Within RPBE//rev-vdW-DF2, the surface reaction CH3N(C)CH2CN(CH3)CH3_ads → CH3N(C)CH2CN(CH2)CH3_ads + H_ads on single-crystal Ni(111) is found to have a reaction barrier measured from the adsorbed reactant of 0.95 eV. An yttrium atom occupying a germanium lattice site in ordered Ge0.25Si0.75 (P-4m2) (atomically ordered alloy) was studied in HSE06 hybrid DFT (remark: this charge state isn't settled), where its nearest-neighbor Y-Si distance (charge state +1) equals 2.69 Å and its Y displacement from the ideal lattice site, charge state +1 equals 0.93 Å. Within r2SCAN meta-GGA, a manganese atom occupying a tantalum lattice site in TaSi2 (P6_222) (element-rich limits at μ_i = μ_i(pure element) or where a vacancy formation energy reaches zero, other compounds neglected) (remark: not checked against measurements) is found to have a defect formation energy of dissolved Mn, Ta-rich chemical potentials, bulk Mn reference of 1.54 eV and a defect formation energy of dissolved Mn, Si-rich chemical potentials, bulk Mn reference of 0.17 eV. Within r²SCAN + Boltzmann transport with a constant mean free path, Mo2As3 (C2/m) (crystal structure from r²SCAN, cell edges b, c, a in order of increasing length) (remark: this method missed its lab check; the bands' parts of the mean Hall coefficient nearly cancel, so unequal scattering could change even its sign; so anisotropic that a polycrystal's value can lie far from the mean) is found to have a 1/(e·abs(mean R_H)) at 295 K of 1.53 ×10²² cm⁻³ and a ratio of Hall mobility to mean free path (in nm) at 295 K of 1.20 cm2/V·s. Within HSE06 (partly with r²SCAN force constants) + T-matrix, Ge on B's site in cubic BAs (F-43m) (charge +1) (remark: not checked against measurements; from a small supercell, whose images affect the defect strongly) is found to have a resonant frequency of phonon–defect scattering of 3.8 THz. An ordered monolayer of the thiol C6H5F9S (R-SH → RS* + H*, R = 1H,1H,2H,2H-perfluorohexyl, H* on a surface anion) on clean Cu2O(111) surface (packing density 1.61 molecules/nm², 1 per supercell) was studied in rev-vdW-DF2 (remark: not checked against measurements; a non-stoichiometric surface may be more stable; includes a rearrangement of the surface), where its energy change per molecule on reaction of the gas with the uncoated surface (negative if energy is released) equals -2.49 eV and its reaction energy per unit area relative to the uncoated surface and gas-phase molecules (negative = favorable) equals -4.0 eV/nm². Pca2_1 Hf0.5Zr0.5O2:(La,Y) with 3.12% La and 3.12% Y on the cation sublattice and 1.56% charge-compensating V_O on the O sublattice (zero stress, one Hf15Zr15LaYO63 SQS supercell, coherent switching, oxygen moving across the cation planes, Pbcm pathway) was studied in r²SCAN+rVV10 (remark: not checked against measurements), where its ferroelectric switching barrier equals 141.0 meV per formula unit, its energy offset of the reversed-polarization state from the starting state, without dopant migration equals -2.7 meV per formula unit and its half the switched polarization along c equals 65.8 μC cm⁻². An H atom (neighbours Ga at 1.71 Å (which has 3 O), In at 1.96 Å (5 O); nearest O at 2.74 and 2.80 Å) at an O vacancy holding one H (charge +1; as H on metal; the missing O was bonded to 3 In and 1 Ga; nearest metals In at 2.0 Å, Ga at 2.0 Å, In at 2.7 Å, In at 3.3 Å and Ga at 3.6 Å) in amorphous indium gallium zinc oxide with an atomic ratio of In:Ga:Zn = 2:1:1 was studied in r2SCAN meta-GGA (remark: such values missed their lab check, which had only other elements; a learned potential made the glass), where its ²H quadrupole coupling constant C_Q equals 0.051 MHz and its quadrupole asymmetry parameter η equals 0.43. Within HSE06 on r²SCAN geometries, an O atom (bonded to 2 In, 1 Ga and 1 Zn; 2.38 Å from the defect) at an O vacancy (charge +2; the missing O was bonded to 2 In and 1 Ga; nearest metals In at 2.1 Å, In at 2.5 Å, Ga at 2.6 Å, Ga at 3.2 Å and Zn at 3.6 Å) in underdense amorphous InGaZnO4 of density 5.53 g/cm³ (remark: such values missed their lab check; a learned potential made the glass; includes a lasting rearrangement of the glass) is found to have a ¹⁷O quadrupole coupling constant (C_Q) of -0.87 MHz. Within ωB97M-V//ωB97X-D3(BJ), the gas-phase dissociative ionization e⁻ + TeMe(SH) → Te(SH)⁺ + CH3 + 2 e⁻ (remark: not checked against measurements; a ground state's spin is unsure) is found to have a thermochemical threshold at 0 K of 10.72 eV. Within r²SCAN+rVV10, a free-standing (110) film of 8 cation layers cut from polar orthorhombic (Pca21) Hf0.5Zr0.5O2 (polar axis c, Hf and Zr in alternate planes, with 3 H2O taken up on each face per 37 Å² cell) (remark: not checked against measurements) is found to have an average bond length of 3-fold coordinated surface O of 2.09 Å, a mean Bader charge q_B of μ_3-O at the surface of -1.31 e, an average M–OH bond length for surface OH coordinated to 1 cation of 2.10 Å, an average Bader charge of surface OH bonded to 1 cation of -0.69 e, a mean d(M–OH) for surface OH bonded to 2 cations of 2.17 Å and a Bader group charge averaged over surface OH species with 2-fold cation coordination of -0.69 e. Within PW6B95-D3(BJ)//ωB97X-D3(BJ), the reactant complex of the gas-phase ligand exchange Rh(C2H4)2(acac) + Al(CH3)3 → Rh(C2H4)2(CH3) + Al(acac)(CH3)2 (singlet; acac: acetylacetonate) (remark: not checked against measurements) is found to have a 298 K enthalpy referenced to the isolated reactants of -65.7 kJ mol⁻¹.